BaAgCrTe3(010) surface (space group P21/m), 8.5 Å film by r2SCAN → net magnetic moment μ 0.50 μB per atom
HfTaS2Te2 (space group P3m1) by r²SCAN+rVV10 → near-Fermi-level density of states (DOS, window half-width ≈ 0.4 eV) 0.426 states/eV per atom
TiAgAl2 (space group P4/mmm), neutral Ti vacancy, 32-atom cell by HSEsol → near-Fermi-level density of states (DOS, window half-width ≈ 0.4 eV) 0.338 states/eV per atom
Ti3W3Al2 (space group R32) by SevenNet-l3i5 (machine-learned potential) (remark: without LO-TO splitting) → highest Γ-point phonon frequency 333 1/cm
VW5Mo6 (space group Immm), Pb(Mo) defect (next to 2 V and 6 W), 1 in 12 by r²SCAN+SOC (remark: doubtful: it includes the strain energy of another functional's geometry) → substitution energy 3.10 eV
Mn5Si3 (space group P63/mcm), Co(Mn) defect (15-fold site), 1 in 20 by r2SCAN (remark: doubtful: it includes the strain energy of another functional's geometry) → substitution energy -5.54 eV
La3Pt2Zn4 (space group C2/m), Cu substituting for Pt, 1 in 6 by HSE06 → near-Fermi-level density of states (DOS, window half-width ≈ 0.4 eV) 0.638 states/eV per atom
Rh3NiB2(100) surface (space group C2/m), 16.4 Å film by HSE06 → theoretical energy gap 0.00 eV
InAl4N5 (space group Imm2), neutral In-on-Al antisite (site 1 of 2), 50-atom cell by HSE06 → mean outward relaxation of the nearest neighbours around the defect 0.205 Å, greatest distance moved by any host atom 0.218 Å
1T-PtSe2 (space group P-3m1) by r²SCAN+D3(BJ)-ATM → near-Fermi-level density of states (DOS, window half-width ≈ 0.4 eV) 0.176 states/eV per atom
Ba2Ca2SbBiS (space group I4mm), (100) surface, 5.2 Å film by HSE06 → E_vac − E_CBM 1.70 eV
TaS2 (space group R-3m), Nb(Ta) defect, 1 in 8 by optB88-vdW (remark: doubtful: it includes the strain energy of another functional's geometry) → substitution energy 0.08 eV
CaLaCuGa(110) surface (space group F-43m), 10.2 Å film by PET-MAD-S 1.6 (machine-learned potential) → surface energy 0.72 J/m2
HfAuCuIn (space group F-43m), (110) surface, 4.6 Å film by r²SCAN+SOC (remark: doubtful: it includes the strain energy of another functional's geometry) → surface energy 1.19 J/m2
ZrRh8Sb2(001) surface (space group Immm), 6.1 Å film by PBEsol → near-Fermi-level density of states (DOS, window half-width ≈ 0.2 eV) 1.331 states/eV per atom
Nb6Ni7, (10-11) film, about 8 Å thick, with Zr for the outermost Nb by BEEF-vdW → work function Φ 4.01 eV